## rutile-type iron(II) fluoride, +2% biaxial strain parallel to (001), zero out-of-plane strain
DFT (PBEsol) results
total magnetic moment per atom: 0.00 Bohr magnetons per atom
observed: FeF2 (amorphous): saturation moment per atom 1.3 μB (film, approximate; saturated at high field, below 21 K, magnetization)

## CuZnGe₂O₆ (R3, #146), in the CuZnSn₂O₆ lattice
PBE+U results
remark: doubtful
total magnetic moment per atom: 0.10 Bohr magnetons per atom

## Cd₂MnS₂Se (P3m1, #156), in the Cd₂ZnS₂Se lattice
DFT (PBE) results
total magnetic moment per atom: 0.83 Bohr magnetons per atom

## Ti₂TaWCo₈ (P3m1, #156)
PBE+rVV10L results
total magnetic moment per atom: 0.35 Bohr magnetons per atom

## DyBi₂O₄Cl (P4/mmm, #123)
rSCAN results
total magnetic moment per atom: 0.62 Bohr magnetons per atom

## Fe5Rh4Ni (P4/m)
SCAN results
total magnetic moment per atom: 2.11 Bohr magnetons per atom

## CsCeO₂ (P4/mmm, #123), -1% uniaxial deformation along [001]
r2SCAN meta-GGA results
total magnetic moment per atom: 0.23 Bohr magnetons per atom

## Mn₂FeCo (P4mm, #99), +1.5% biaxial strain parallel to (110)
DFT (PBE) results
total magnetic moment per atom: 1.70 Bohr magnetons per atom